Relaxed structures from a DFT study of Y on Sn's site in Zn2SnO4 (P4122)

They can include metastable forms and reference structures, such as a clean host or a free molecule. Learned potentials proposed many of the starting structures, and made any amorphous part.

A periodic cell (O64Sn15YZn32, charge +1), relaxed in r2SCAN with forces of up to 0.22 eV/Å left:
112
Lattice="6.133 6.133 -8.6148 6.133 -6.133 -8.6148 -6.133 6.133 -8.6148" pbc="T T T"
Zn 4.773 6.13 -23.695
O 6.043 4.547 -23.604
O 4.529 3.224 -21.627
O 4.565 6.097 -21.623
Zn 6.113 4.746 -21.527
O 7.69 3.203 -21.428
O 2.928 4.646 -19.568
Sn 7.555 3.06 -19.366
O 6.183 4.567 -19.425
O 6.137 1.584 -19.258
O 9.054 1.575 -19.293
O 2.939 7.73 -19.31
Zn 4.538 4.788 -18.445
O 7.681 2.897 -17.302
O 1.572 6.237 -17.292
O 1.565 9.052 -17.334
O 10.641 0.006 -17.167
Y 3.068 1.038 -17.231
Zn 6.214 1.222 -17.211
Sn 9.199 1.429 -17.231
O 2.304 3.275 -17.245
O 3.823 3.276 -17.218
O 4.558 6.237 -17.17
Sn 3.065 7.611 -17.23
Zn 7.673 4.56 -16.153
Zn 1.495 10.605 -16.113
Zn 1.591 4.788 -16.017
O -0.009 1.585 -15.203
O 6.019 1.641 -15.229
O 9.343 1.575 -15.169
O 3.192 7.73 -15.151
Sn -1.425 3.061 -15.096
O 5.992 4.527 -15.102
Zn -1.387 6.128 -15.086
Zn 4.746 6.159 -15.053
O -0.059 7.689 -15.126
Sn -1.451 9.174 -15.072
O 3.186 -1.568 -14.986
O 6.095 -1.586 -14.975
Zn 4.81 -0.004 -15.001
O 3.24 1.543 -15.049
Sn 4.573 3.076 -15.027
O -0.053 4.568 -15.036
O 3.202 4.645 -14.894
Zn 1.564 1.563 -13.965
Zn 7.668 1.59 -14.044
Zn 1.551 7.705 -13.988
O 4.55 -2.925 -12.982
Sn 9.172 -1.387 -13.007
O -1.56 3.204 -13.034
O 4.557 3.221 -12.975
Zn 6.133 4.721 -12.967
O -1.555 6.064 -12.992
O 7.706 -2.911 -12.87
Sn 3.053 -1.441 -12.909
Zn 6.129 -1.413 -12.878
O 1.553 -0.069 -12.855
O 4.579 -0.085 -12.931
O 7.661 -0.029 -12.924
O 7.713 3.208 -12.864
Zn 0.019 4.746 -12.934
O 4.603 6.104 -12.925
O 1.603 3.223 -12.835
Sn 3.091 4.747 -12.842
O 1.565 6.098 -12.838
Zn -1.553 1.573 -11.859
Zn -1.568 7.696 -11.885
Zn 4.577 1.558 -11.834
O 0.087 4.547 -10.858
O 6.169 4.548 -10.87
O -3.188 4.566 -10.861
Sn 7.689 -3.058 -10.818
O 2.925 -1.592 -10.836
Zn 1.384 -0.006 -10.762
Zn 7.518 0.025 -10.795
Sn 1.449 3.04 -10.775
Sn 7.57 3.077 -10.786
O 2.93 4.543 -10.812
Zn 1.357 6.13 -10.766
O -3.242 7.676 -10.799
O 6.27 -1.606 -10.745
O 0.057 1.556 -10.721
O 2.932 1.555 -10.684
O 6.203 1.567 -10.729
O 6.244 -4.493 -10.618
Zn 4.589 -1.572 -9.694
Zn -1.497 4.47 -9.734
Zn 4.589 4.527 -9.684
O 1.559 0.043 -8.664
O 1.57 2.896 -8.706
O -4.803 5.991 -8.725
O 1.624 6.139 -8.68
Zn 6.051 -4.91 -8.635
O 4.571 0.043 -8.568
Zn 0.008 1.383 -8.603
Sn 3.065 1.412 -8.615
Zn 6.122 1.384 -8.629
O 4.584 -3.235 -8.545
O -1.567 2.918 -8.513
O 4.561 2.896 -8.526
O -1.33 5.988 -8.506
Zn 1.54 4.527 -7.549
O -0.071 1.567 -6.503
O 3.199 1.555 -6.547
O 3.205 -1.592 -6.397
Sn -1.44 3.076 -6.445
O 3.2 4.543 -6.422
Zn 1.555 1.559 -5.397
Sn 3.077 -1.44 -4.324
O 1.55 -0.085 -4.301
Zn -1.536 1.589 -3.187
Zn 1.322 -0.004 -2.23

A periodic cell (O64Sn15YZn32, charge +1), relaxed in HSE06 with forces of up to 0.23 eV/Å left:
112
Lattice="6.133 6.133 -8.6148 6.133 -6.133 -8.6148 -6.133 6.133 -8.6148" pbc="T T T"
Zn 4.796 6.145 -23.723
O 4.559 3.215 -21.652
O 4.585 6.069 -21.623
Zn 6.144 4.746 -21.545
O 7.708 3.18 -21.424
Zn 4.584 7.673 -20.472
O 2.938 4.538 -19.504
O 2.859 1.612 -19.436
Sn 7.556 3.068 -19.383
O 6.211 4.571 -19.449
O 9.037 1.579 -19.279
O 2.941 7.704 -19.298
O 6.144 1.584 -19.248
Zn 4.61 4.625 -18.325
O 1.374 3.045 -17.397
O 7.758 2.971 -17.316
O 1.565 6.194 -17.302
O 1.583 9 -17.34
O 7.646 0.125 -17.25
O 10.749 0.125 -17.212
Sn 9.198 1.437 -17.23
Y 3.062 1.714 -17.228
O 4.565 6.193 -17.161
Sn 3.065 7.536 -17.231
Zn 6.248 1.623 -17.136
O 4.753 3.044 -17.064
Zn 1.518 4.627 -16.137
Zn 1.601 10.479 -16.029
O -0.012 1.584 -15.214
O 9.358 1.578 -15.182
O 3.19 7.704 -15.165
O 5.979 -1.511 -15.083
O 6.037 1.533 -15.126
Sn -1.426 3.066 -15.08
Zn -1.381 6.149 -15.08
Zn 4.746 6.135 -15.062
O -0.071 7.724 -15.132
Sn -1.448 9.213 -15.091
O -0.056 10.693 -15.052
O 9.342 -1.561 -15.016
Zn 4.618 0.03 -14.98
O 3.272 1.612 -15.023
Sn 4.727 3.094 -14.982
O 3.19 4.538 -14.961
O -0.082 4.572 -15.012
O 6.085 4.585 -14.971
O 3.197 -1.643 -14.882
Zn 7.706 1.546 -14.005
Zn 1.576 1.553 -13.959
Zn 1.547 7.672 -13.99
O 4.567 -2.947 -12.989
Sn 9.223 -1.426 -12.955
Zn 6.139 -1.345 -12.971
O -1.578 3.181 -13.039
O -1.584 6.043 -12.987
O 4.539 6.067 -12.958
O 7.698 -2.883 -12.905
Sn 3.074 -1.472 -12.854
O 1.581 -0.089 -12.86
O 4.548 -0.08 -12.921
O 7.724 -0.067 -12.889
O 4.567 3.249 -12.941
O 7.695 3.186 -12.858
Zn -0.013 4.746 -12.916
Sn 3.043 4.707 -12.895
Zn 6.124 4.789 -12.875
O 1.573 3.215 -12.808
O 1.546 6.069 -12.839
Zn -1.579 7.685 -11.887
Zn 4.566 1.563 -11.826
Zn 4.556 7.68 -11.841
O -3.199 4.491 -10.964
Sn 7.534 -3.04 -10.864
O 6.178 -1.548 -10.877
O 2.918 -1.594 -10.826
Zn 1.377 0.015 -10.767
Zn 7.516 0.002 -10.785
Sn 1.444 3.079 -10.754
Sn 7.578 3.052 -10.792
O 0.054 4.56 -10.795
O 2.92 4.572 -10.833
O 6.284 4.622 -10.764
O 6.226 -4.601 -10.721
O 0.068 1.59 -10.714
O 2.92 1.594 -10.67
O 6.205 1.578 -10.73
Zn 1.335 6.145 -10.74
Zn -1.603 4.346 -9.817
Zn 4.583 -1.507 -9.702
Zn 4.605 4.595 -9.702
Zn 6.011 -4.509 -8.713
O 1.569 0.097 -8.665
O 1.582 2.949 -8.699
O 4.561 0.097 -8.568
Zn -0.004 1.391 -8.605
Zn 6.134 1.392 -8.627
Sn 3.064 1.46 -8.617
O -3.808 5.761 -8.64
O -2.326 5.763 -8.592
O 4.504 -3.161 -8.532
O -1.586 2.867 -8.507
O 4.548 2.949 -8.533
Zn 1.548 -1.508 -7.53
Zn 1.524 4.595 -7.531
O 3.21 1.594 -6.563
O -0.074 1.577 -6.502
O 3.213 -1.594 -6.405
Sn -1.447 3.051 -6.441
Zn 1.564 1.564 -5.407
Sn 3.054 -1.472 -4.377
O 1.582 -0.079 -4.311
Zn 1.514 0.029 -2.252

A periodic cell (O64Sn15YZn32, charge -1), relaxed in HSE06 with forces of up to 0.11 eV/Å left:
112
Lattice="6.133 6.133 -8.6148 6.133 -6.133 -8.6148 -6.133 6.133 -8.6148" pbc="T T T"
Zn 4.757 6.139 -23.7
O 4.541 3.21 -21.638
O 4.557 6.067 -21.593
Zn 6.126 4.751 -21.537
O 7.711 3.202 -21.447
O 2.933 4.558 -19.479
O 2.871 1.589 -19.432
O 6.194 1.577 -19.351
Sn 7.564 3.066 -19.386
O 6.208 4.568 -19.444
O 9.052 1.59 -19.296
O 2.938 7.718 -19.29
Zn 4.59 4.562 -18.288
O 1.47 2.986 -17.354
O 7.718 0.082 -17.286
O 7.73 2.944 -17.327
O 1.568 6.209 -17.286
O 1.58 9.039 -17.328
O 10.679 0.082 -17.179
Y 3.066 1.344 -17.233
Zn 0.01 1.395 -17.241
Zn 6.122 1.395 -17.224
Sn 9.198 1.453 -17.234
O 4.565 6.208 -17.18
Sn 3.068 7.563 -17.231
O 4.711 -0.046 -17.139
O 4.662 2.985 -17.112
Zn 1.543 4.563 -16.178
Zn 1.513 10.682 -16.163
Zn 7.679 4.578 -16.146
O 9.347 1.59 -15.172
O 3.193 7.717 -15.173
Zn 4.774 0.014 -15.069
O -0.063 1.578 -15.114
O 6.09 1.584 -15.104
Sn -1.431 3.068 -15.078
Sn 4.701 3.069 -15.075
Zn -1.389 6.132 -15.08
Zn 4.746 6.132 -15.078
O -0.083 7.71 -15.129
Sn -1.457 9.201 -15.078
O 9.327 -1.58 -14.986
O 3.261 1.589 -15.034
O -0.075 4.569 -15.022
O 3.199 4.557 -14.986
O 6.07 4.576 -15.004
O -0.09 10.685 -15.01
Zn 1.586 1.561 -13.991
Zn 7.706 1.56 -13.996
Zn 1.548 7.688 -14.001
O 4.525 -2.936 -13.025
O 4.565 -0.085 -12.96
O -1.58 3.201 -13.017
O 4.567 3.229 -13
O -1.569 6.057 -12.984
O 4.551 6.072 -12.98
O 7.698 -2.903 -12.851
Sn 3.061 -1.439 -12.933
Zn 6.137 -1.384 -12.925
Sn 9.196 -1.436 -12.922
O 1.568 -0.075 -12.866
O 7.715 -0.06 -12.872
Sn -3.064 4.693 -12.918
Sn 3.069 4.697 -12.929
Zn 6.128 4.748 -12.925
Zn 0.005 4.751 -12.929
O 1.575 6.066 -12.873
O 1.59 3.21 -12.827
O 7.739 3.197 -12.828
Zn 4.59 1.563 -11.867
Zn -1.587 7.693 -11.86
Zn 4.559 7.694 -11.856
Zn -1.55 1.556 -11.848
O 2.926 -1.586 -10.868
O -3.183 4.54 -10.86
O 2.938 4.553 -10.865
Sn 7.564 -3.063 -10.776
O 6.194 -1.558 -10.847
Zn 1.388 -0.001 -10.771
Zn 7.519 -0.003 -10.773
Sn 1.457 3.067 -10.772
Sn 7.583 3.073 -10.772
O 6.197 4.543 -10.849
O 0.091 4.552 -10.842
Zn 1.375 6.14 -10.765
O 6.175 -4.549 -10.748
O 0.081 1.577 -10.722
O 2.94 1.586 -10.679
O 6.212 1.577 -10.727
Zn 4.585 -1.556 -9.704
Zn -1.513 4.55 -9.688
Zn 4.593 4.598 -9.696
O 1.575 0.077 -8.666
O 1.586 2.939 -8.71
O -4.713 6.087 -8.712
O 4.556 0.077 -8.57
Zn 0 1.386 -8.614
Sn 3.065 1.447 -8.619
Zn 6.132 1.386 -8.622
O 4.535 -3.19 -8.522
O -1.579 2.908 -8.525
O 4.545 2.938 -8.525
Zn 1.538 4.598 -7.539
O 3.193 1.587 -6.559
O -0.079 1.577 -6.509
Sn -1.452 3.07 -6.467
O 3.205 -1.586 -6.367
O -2.95 4.539 -6.375
O -0.067 4.542 -6.387
Zn 1.543 1.563 -5.369
O 1.567 -0.085 -4.276
Zn 1.357 0.013 -2.167

A periodic cell (O64Sn15YZn32, net moment 1 μB), relaxed in HSE06 with forces of up to 0.13 eV/Å left:
112
Lattice="6.133 6.133 -8.6148 6.133 -6.133 -8.6148 -6.133 6.133 -8.6148" pbc="T T T"
Zn 4.748 6.142 -23.701
O 4.534 3.204 -21.636
O 4.561 6.062 -21.598
O 7.704 3.203 -21.452
Zn 6.125 4.749 -21.535
O 2.935 4.535 -19.479
Sn 7.558 3.067 -19.392
O 6.204 4.569 -19.446
O 6.181 1.576 -19.348
O 9.042 1.589 -19.292
O 2.948 7.71 -19.29
Zn 4.596 4.564 -18.29
O 1.462 2.965 -17.361
O 7.71 0.077 -17.283
O 7.714 2.939 -17.332
O 1.57 6.2 -17.291
O 1.593 9.028 -17.329
O 10.678 0.104 -17.182
Y 3.085 1.379 -17.233
Zn 6.121 1.386 -17.224
Sn 9.178 1.457 -17.228
O 4.573 6.198 -17.176
Sn 3.077 7.544 -17.229
O 4.685 -0.041 -17.144
O 4.643 2.978 -17.111
Zn 1.542 4.561 -16.176
Zn 7.683 4.578 -16.158
Zn 1.513 10.592 -16.126
O -0.048 1.569 -15.153
O 9.344 1.593 -15.168
O 3.193 7.713 -15.173
Zn 4.771 0.013 -15.07
O 6.084 1.583 -15.103
Sn -1.431 3.065 -15.079
Sn 4.701 3.069 -15.068
Zn -1.383 6.13 -15.086
Zn 4.75 6.132 -15.075
O -0.08 7.714 -15.132
Sn -1.462 9.197 -15.074
O 9.328 -1.58 -14.984
O 3.249 1.594 -15.041
O -0.073 4.562 -15.022
O 3.204 4.551 -14.981
O 6.074 4.573 -15.007
O -0.091 10.689 -15.021
Zn 1.579 1.565 -13.981
Zn 7.701 1.561 -13.992
Zn 1.547 7.685 -13.998
O 4.519 -2.929 -13.03
O 4.556 -0.082 -12.966
O -1.576 3.191 -13.023
O 4.595 3.246 -12.985
Zn 6.137 4.735 -12.954
O -1.566 6.053 -12.986
O 4.569 6.066 -12.97
Sn 3.053 -1.439 -12.929
Zn 6.131 -1.375 -12.933
Sn 9.196 -1.432 -12.921
O 1.562 -0.074 -12.872
O 7.715 -0.057 -12.863
Sn -3.045 4.683 -12.928
Zn 0.016 4.746 -12.933
Sn 3.076 4.702 -12.923
O 1.579 6.064 -12.871
O 7.696 -2.903 -12.847
O 1.602 3.215 -12.823
O 7.728 3.215 -12.814
Zn 4.587 1.558 -11.865
Zn -1.578 7.685 -11.872
Zn 4.545 7.697 -11.861
Zn -1.535 1.545 -11.847
O 2.92 -1.586 -10.867
O -3.173 4.547 -10.862
O 2.952 4.552 -10.86
O 6.172 -4.546 -10.751
Sn 7.55 -3.047 -10.782
O 6.188 -1.544 -10.848
Zn 1.389 -0.002 -10.77
Zn 7.511 0.008 -10.774
Sn 1.463 3.067 -10.77
Sn 7.62 3.068 -10.765
O 0.096 4.552 -10.842
O 6.256 4.616 -10.776
Zn 1.373 6.141 -10.767
O -3.296 7.681 -10.812
O 0.087 1.577 -10.72
O 2.945 1.587 -10.68
O 6.215 1.613 -10.727
Zn 4.572 -1.544 -9.708
Zn -1.493 4.542 -9.679
Zn 4.561 4.607 -9.661
O -4.766 6.033 -8.763
Zn 6.081 -4.671 -8.665
O 1.578 0.078 -8.665
O 1.592 2.937 -8.71
O 4.562 0.082 -8.573
Zn 0.005 1.387 -8.613
Sn 3.067 1.446 -8.62
Zn 6.134 1.386 -8.622
O 4.52 -3.185 -8.524
O -1.581 2.899 -8.52
O 4.548 2.943 -8.523
Zn 1.535 4.591 -7.536
O 3.192 1.583 -6.555
O -0.077 1.574 -6.505
Sn -1.454 3.066 -6.467
O 3.205 -1.588 -6.369
O -2.964 4.538 -6.382
O -0.075 4.546 -6.39
Zn 1.544 1.575 -5.38
O 1.57 -0.089 -4.264
Zn 1.4 0.051 -2.239

A periodic cell (O64Sn15YZn32, net moment 1 μB), relaxed in HSE06 with forces of up to 0.14 eV/Å left:
112
Lattice="6.133 6.133 -8.6148 6.133 -6.133 -8.6148 -6.133 6.133 -8.6148" pbc="T T T"
Zn 4.759 6.137 -23.698
O 4.539 3.208 -21.641
O 4.559 6.064 -21.596
O 7.709 3.192 -21.451
Zn 6.121 4.745 -21.538
O 2.934 4.549 -19.482
O 2.876 1.59 -19.423
Sn 7.56 3.062 -19.394
O 6.204 4.558 -19.443
O 6.172 1.565 -19.309
O 9.041 1.584 -19.297
O 2.943 7.72 -19.293
Zn 4.589 4.565 -18.293
O 1.477 2.988 -17.354
O 7.691 0.104 -17.274
O 7.731 2.942 -17.325
O 1.564 6.207 -17.288
O 1.586 9.042 -17.332
O 10.678 0.069 -17.185
Y 3.03 1.399 -17.223
Sn 9.21 1.445 -17.237
Zn 6.194 1.505 -17.18
O 4.562 6.203 -17.176
Sn 3.061 7.554 -17.235
O 4.681 2.958 -17.102
Zn 1.532 4.576 -16.177
Zn 1.501 10.679 -16.167
O 9.351 1.586 -15.175
O 3.193 7.732 -15.178
O -0.052 1.572 -15.123
O 6.086 1.585 -15.096
Sn -1.427 3.062 -15.083
Sn 4.709 3.088 -15.057
Zn -1.389 6.133 -15.084
Zn 4.749 6.142 -15.077
O -0.086 7.711 -15.134
Sn -1.463 9.2 -15.082
O 9.321 -1.581 -14.988
O 3.205 -1.545 -15.004
O 6.032 -1.54 -15.029
O 3.294 1.555 -15.03
O 3.194 4.542 -14.986
O -0.077 4.566 -15.025
O 6.074 4.585 -15.003
O -0.091 10.683 -15.01
Zn 4.769 0.057 -14.943
Zn 1.581 1.551 -13.982
Zn 7.724 1.56 -13.985
Zn 1.542 7.681 -14.013
O 4.524 -2.929 -13.033
O -1.579 3.2 -13.022
O 4.563 3.229 -12.994
O -1.57 6.054 -12.985
O 4.548 6.075 -12.986
O 7.688 -2.899 -12.857
Sn 3.054 -1.449 -12.921
Zn 6.14 -1.395 -12.915
Sn 9.198 -1.435 -12.927
O 1.568 -0.083 -12.865
O 4.563 -0.087 -12.923
O 7.709 -0.066 -12.872
Zn 0.005 4.747 -12.941
Sn 3.063 4.701 -12.926
Zn 6.128 4.757 -12.918
O 1.569 6.067 -12.872
O 1.594 3.205 -12.831
O 7.738 3.199 -12.828
Zn -1.548 1.551 -11.856
Zn -1.593 7.692 -11.873
Zn 4.559 7.694 -11.859
Zn 4.586 1.575 -11.838
O 2.922 -1.598 -10.864
O -3.184 4.538 -10.869
O 2.932 4.558 -10.865
Sn 7.558 -3.061 -10.784
O 6.193 -1.559 -10.845
Zn 1.382 -0.006 -10.766
Zn 7.518 -0.002 -10.772
Sn 1.463 3.065 -10.776
Sn 7.582 3.064 -10.774
O 0.092 4.55 -10.849
O 6.204 4.546 -10.847
Zn 1.374 6.139 -10.767
O 6.177 -4.551 -10.745
O 0.081 1.58 -10.721
O 2.935 1.583 -10.674
O 6.213 1.576 -10.722
Zn -1.523 4.437 -9.776
Zn 4.584 -1.553 -9.699
Zn 4.593 4.584 -9.702
O 1.572 0.079 -8.667
O 1.582 2.941 -8.713
O -4.688 6.092 -8.707
Zn 6.131 -4.749 -8.636
O 4.553 0.075 -8.571
Zn 0 1.384 -8.615
Sn 3.065 1.448 -8.613
Zn 6.128 1.388 -8.622
O -1.366 6.04 -8.569
O 4.538 -3.201 -8.528
O -1.587 2.908 -8.528
O 4.545 2.935 -8.528
Zn 1.554 -1.537 -7.526
Zn 1.541 4.598 -7.544
O 3.189 1.584 -6.556
O -0.082 1.597 -6.514
Sn -1.458 3.083 -6.473
O 3.207 -1.592 -6.376
Zn 1.544 1.562 -5.375
Sn 3.07 -1.442 -4.319
O 1.568 -0.083 -4.278
Zn 1.364 0.015 -2.172

A periodic cell (O64Sn15YZn32, charge +1), relaxed in DD-RSH-CAM:
112
Lattice="6.133 6.133 -8.6148 6.133 -6.133 -8.6148 -6.133 6.133 -8.6148" pbc="T T T"
Zn 4.787 6.146 -23.723
O 4.548 3.219 -21.665
O 4.577 6.051 -21.622
Zn 6.143 4.738 -21.544
O 7.718 3.184 -21.412
Zn 4.588 7.666 -20.474
O 2.939 4.531 -19.509
O 2.856 1.616 -19.425
Sn 7.565 3.068 -19.38
O 6.23 4.567 -19.446
O 6.162 1.594 -19.255
O 9.038 1.59 -19.269
O 2.94 7.715 -19.287
Zn 4.622 4.628 -18.32
O 1.389 3.033 -17.405
O 7.767 2.977 -17.325
O 1.571 6.207 -17.3
O 1.592 8.998 -17.349
O 7.658 0.142 -17.248
O 10.737 0.143 -17.213
Sn 9.197 1.449 -17.231
Y 3.064 1.701 -17.23
O 4.559 6.207 -17.162
Sn 3.065 7.539 -17.231
Zn 6.264 1.647 -17.134
O 4.74 3.033 -17.056
Zn 1.508 4.628 -16.142
Zn 1.604 10.478 -16.03
O -0.032 1.595 -15.207
O 9.359 1.591 -15.193
O 3.19 7.715 -15.175
O 5.97 -1.523 -15.075
O 6.022 1.543 -15.129
Sn -1.434 3.068 -15.081
Zn 4.735 6.134 -15.062
Zn -1.393 6.151 -15.08
O -0.084 7.729 -15.131
Sn -1.451 9.211 -15.095
O -0.069 10.685 -15.052
O 9.347 -1.569 -15
Zn 4.617 0.028 -14.959
O 3.274 1.615 -15.036
Sn 4.718 3.095 -14.985
O 3.191 4.531 -14.953
O -0.1 4.567 -15.015
O 6.066 4.577 -14.973
O 3.199 -1.649 -14.876
Zn 7.699 1.539 -14.004
Zn 1.574 1.551 -13.957
Zn 1.542 7.666 -13.987
O 4.557 -2.949 -12.999
Zn 6.138 -1.364 -12.963
O -1.587 3.183 -13.049
O 4.558 3.246 -12.955
O -1.591 6.03 -12.986
O 4.536 6.051 -12.957
O 7.706 -2.887 -12.892
Sn 3.076 -1.476 -12.86
Sn 9.215 -1.431 -12.949
O 1.588 -0.104 -12.86
O 4.544 -0.097 -12.917
O 7.726 -0.082 -12.89
Zn -0.014 4.739 -12.918
Sn 3.047 4.701 -12.899
Zn 6.125 4.77 -12.884
O 1.581 3.219 -12.797
O 7.706 3.184 -12.848
O 1.553 6.051 -12.841
Zn -1.577 7.684 -11.889
Zn 4.573 1.559 -11.823
Zn 4.564 7.672 -11.843
O -3.202 4.484 -10.971
Sn 7.545 -3.038 -10.862
O 6.196 -1.556 -10.875
O 2.918 -1.601 -10.841
Zn 1.39 0.018 -10.767
Zn 7.528 0.001 -10.785
Sn 1.447 3.078 -10.752
Sn 7.584 3.054 -10.791
O 0.066 4.552 -10.795
O 2.915 4.564 -10.847
O 6.293 4.61 -10.772
O 6.242 -4.59 -10.719
O 0.081 1.595 -10.716
O 2.919 1.605 -10.659
O 6.223 1.584 -10.73
Zn 1.343 6.146 -10.739
Zn -1.607 4.345 -9.817
Zn 4.586 -1.498 -9.705
Zn 4.608 4.604 -9.703
Zn 5.997 -4.486 -8.714
O 1.576 0.116 -8.662
O 1.588 2.95 -8.708
O 4.554 0.116 -8.57
Zn -0.004 1.401 -8.605
Zn 6.134 1.402 -8.627
Sn 3.065 1.472 -8.616
O -3.797 5.761 -8.641
O -2.338 5.762 -8.591
O 4.495 -3.156 -8.522
O -1.595 2.865 -8.498
O 4.542 2.951 -8.525
Zn 1.544 -1.498 -7.527
Zn 1.522 4.604 -7.529
O 3.211 1.605 -6.573
O -0.093 1.584 -6.502
O 3.212 -1.601 -6.392
Sn -1.454 3.054 -6.441
Zn 1.557 1.559 -5.41
Sn 3.054 -1.477 -4.372
O 1.587 -0.097 -4.315
Zn 1.514 0.028 -2.273

A periodic cell (O64Sn15YZn32, charge -1), relaxed in DD-RSH-CAM with forces of up to 0.14 eV/Å left:
112
Lattice="6.133 6.133 -8.6148 6.133 -6.133 -8.6148 -6.133 6.133 -8.6148" pbc="T T T"
Zn 4.745 6.139 -23.7
O 4.533 3.208 -21.649
O 4.552 6.048 -21.591
Zn 6.126 4.739 -21.538
O 7.719 3.201 -21.436
O 2.932 4.548 -19.491
O 2.868 1.596 -19.429
O 6.211 1.583 -19.351
Sn 7.573 3.066 -19.385
O 6.226 4.562 -19.443
O 9.052 1.597 -19.286
O 2.938 7.726 -19.279
Zn 4.597 4.57 -18.287
O 1.467 2.993 -17.369
O 7.725 0.097 -17.284
O 7.738 2.944 -17.337
O 1.575 6.228 -17.285
O 1.587 9.042 -17.34
O 10.672 0.098 -17.181
Y 3.066 1.364 -17.233
Zn 6.129 1.406 -17.22
Sn 9.197 1.462 -17.235
O 4.558 6.226 -17.18
Sn 3.068 7.574 -17.23
O 4.707 -0.026 -17.139
O 4.665 2.993 -17.097
Zn 1.536 4.571 -16.179
Zn 1.506 10.691 -16.166
Zn 7.673 4.584 -16.145
O 9.347 1.597 -15.182
O 3.193 7.725 -15.183
Zn 4.767 0.013 -15.067
O -0.08 1.584 -15.115
O 6.078 1.589 -15.098
Sn -1.441 3.068 -15.078
Sn 4.698 3.068 -15.07
Zn -1.4 6.131 -15.079
Zn 4.735 6.131 -15.077
O -0.099 7.716 -15.128
Sn -1.465 9.201 -15.078
O 9.328 -1.589 -14.975
O 3.264 1.595 -15.037
O 3.2 4.548 -14.974
O -0.093 4.563 -15.024
O 6.054 4.571 -15.002
O -0.107 10.679 -15.013
Zn 1.581 1.554 -13.99
Zn 7.703 1.553 -13.995
Zn 1.542 7.682 -14.001
O 4.517 -2.937 -13.035
O 4.56 -0.102 -12.959
O -1.588 3.201 -13.028
O 4.561 3.229 -13.007
O -1.576 6.039 -12.984
O 4.544 6.055 -12.978
Sn 3.062 -1.448 -12.933
Zn 6.137 -1.396 -12.927
Sn 9.196 -1.446 -12.922
O 1.574 -0.093 -12.867
O 7.721 -0.078 -12.873
Sn -3.064 4.683 -12.917
Zn 0.005 4.738 -12.928
Sn 3.069 4.687 -12.929
Zn 6.128 4.736 -12.924
O 1.58 6.048 -12.874
O 7.704 -2.904 -12.844
O 1.598 3.208 -12.815
O 7.747 3.195 -12.818
Zn 4.596 1.556 -11.865
Zn -1.582 7.686 -11.861
Zn 4.563 7.687 -11.858
Zn -1.545 1.549 -11.848
O 2.926 -1.594 -10.879
O -3.184 4.531 -10.871
O 2.937 4.544 -10.876
O 6.188 -4.544 -10.753
Sn 7.567 -3.064 -10.782
O 6.209 -1.562 -10.849
Zn 1.399 -0.001 -10.771
Zn 7.53 -0.003 -10.773
Sn 1.465 3.066 -10.771
Sn 7.592 3.073 -10.773
O 0.108 4.546 -10.839
O 6.213 4.537 -10.848
Zn 1.387 6.14 -10.765
O 0.097 1.583 -10.723
O 2.939 1.594 -10.668
O 6.23 1.582 -10.728
Zn 4.591 -1.549 -9.705
Zn -1.506 4.56 -9.686
Zn 4.598 4.603 -9.697
O 1.58 0.094 -8.665
O 1.594 2.939 -8.72
O -4.708 6.106 -8.712
Zn 6.137 -4.726 -8.631
O 4.551 0.094 -8.571
Zn -0.001 1.399 -8.614
Zn 6.132 1.398 -8.622
Sn 3.065 1.456 -8.619
O 4.526 -3.19 -8.512
O -1.586 2.91 -8.514
O 4.538 2.938 -8.515
Zn 1.533 4.603 -7.538
O 3.195 1.594 -6.57
O -0.097 1.581 -6.508
Sn -1.462 3.07 -6.466
O 3.205 -1.594 -6.356
O -2.949 4.53 -6.364
O -0.083 4.536 -6.389
Zn 1.537 1.556 -5.371
O 1.572 -0.102 -4.278
Zn 1.364 0.012 -2.169
